tetragonal CaPdGa2Ge [I4mm, no. 107], (100) surface plane, 8.2 Å thin film | DFT (r2SCAN) | work function Φ 3.9 eV
B2 iron monosilicide, arsenic atom occupying a silicon lattice site (AsSi), 1 out of 16 | PBEsol+DMFT | maximum long-time d-shell magnetic moment in the paramagnetic phase 0.181 μB | largest instantaneous d-electron local moment 1.581 μB
Cd3Hg2Se3S2 [Cm] | DFT (r2SCAN) | theoretical E_g 0.4 eV
cubic La4AsN3 [Pm-3m, no. 221] | PBEsol+D3(BJ) (remark: doubtful: it includes the strain energy of another functional's geometry) | formation energy -1.3 eV/atom
beta-CoGa, sodium atom occupying a gallium lattice site (NaGa), 1 out of 16 | DFT (r2SCAN) | density of states within about 0.4 eV of the Fermi energy 0.444 states/eV per atom
monoclinic NiAgCuAl4 [Pm, no. 6] | DFT (LDA) (remark: doubtful: it includes the strain energy of another functional's geometry) | formation energy referenced to the R3m phases of Ag2CuAl4 and Ni2CuAl4 36.21 meV atom⁻¹
monoclinic Ta4NbFe [C2/m, no. 12] | PET-OMat-S (machine-learned potential) | average volume per atom 17 Å³ per atom
monoclinic Rb2KTlBr4 [P2/m, no. 10], chlorine atom occupying a bromine lattice site (ClBr) (next to 2 K, 3 Rb and 1 Tl), 1 out of 16 | DFT-PBEsol | ΔE_sub -0.2 eV